First-principles data

BiAgTeSe (space group R3m) (temperature: 300, bands: hse06, carriers: holes, doping: 19) was studied in r2SCAN's bands fitted to HSE06's (with spin-orbit coupling), where its bandgap of the input band structure (HSE06 with SOC) equals 0.28 eV.

Within AMSET without the carriers' screening of phonons (r2SCAN's bands fitted to HSE06's, with spin-orbit coupling), CdAg2SiTe3S (space group Cm) is found to have an n-type Seebeck coefficient S (10¹⁹ cm⁻³, 600 K, AMSET) of -175 μV K⁻¹, an inverse electron lifetime due to polar phonons in the impurity-free crystal at 600 K of 55.8 per ps, a relative contribution of polar optical phonons to electron scattering in the pure crystal at 600 K of 92 % and an electrical conductivity σ calculated with AMSET for 10¹⁹ cm⁻³ electron doping at 600 K of 179 S/cm.

MgCdZn2Te4 (space group Cm) was studied in r²SCAN, where its r2SCAN-calculated ε_inf equals 6.97.

Within r²SCAN, the (102) surface of Mn5FeAs4 (space group P-4m2) is found to have a surface formation energy of 0.6 J m-2.

zirconium selenite (Zr(SeO3)2) (space group P21/c) was studied in the Bethe-Salpeter equation (on r2SCAN's bands), where its lowest singlet exciton binding energy from the Bethe–Salpeter equation equals 0.736 eV, its energy of the first bright exciton relative to the lowest singlet exciton equals 20 meV, its energy of the first non-dark singlet exciton relative to the lowest singlet equals 20 meV, its total oscillator strength per unit volume of the lowest-energy bright exciton equals 0.34 per nm³, its f_osc (first bright exciton, optimal polarization) equals 1.0 per nm³ and its exciton singlet–triplet splitting equals 479.6 meV.

Sn4MgTe5 (space group I4/m) (temperature: 600, bands: hse06, carriers: holes, doping: 19) was studied in AMSET without the carriers' screening of phonons (r2SCAN's bands fitted to HSE06's, with spin-orbit coupling), where its Fröhlich scattering fraction for holes in the impurity-free crystal at 600 K equals 94 %, its polar optical phonon scattering rate of holes in the pure crystal at 600 K equals 40.6 per ps and its Seebeck coefficient calculated with AMSET at 600 K and a hole concentration of 10¹⁹ cm⁻³ equals 295 μV K⁻¹.

Within r2SCAN+rVV10, Cs2NO3Br (space group Pnma) is found to have a ΔE_f of -1.4 eV/atom.

Within PBEsol, with the gap widened to HSE06's, Rb3KAu3Br (space group R-3m) (carriers: holes) is found to have an electronic dielectric constant with a scissor shift to the HSE06 band gap of 5.0 and a static relative permittivity ε_r with the bandgap opened to match HSE06 of 11.2.

Sr3Nb4O9 (space group C2/m) was studied in PBEsol, where its total magnetic moment per atom equals 0.0 Bohr magnetons per atom.

cadmium silicon diarsenide (CdSiAs2) (space group P-4m2) was studied in r2SCAN+rVV10, where its shear modulus equals 30 GPa and its tensile modulus equals 79 GPa.

Within r²SCAN, LiPa2Os4Sn (space group P4/mmm) is found to have a ΔE_f of 0.0 eV/atom.

Cd3Cs2Te4 (space group Pnma) (temperature: 300) was studied in r2SCAN+rVV10, where its lattice thermal conductivity along [001] at 300 K obtained by solving the BTE with r2SCAN force constants equals 0.36 W m-1 K-1.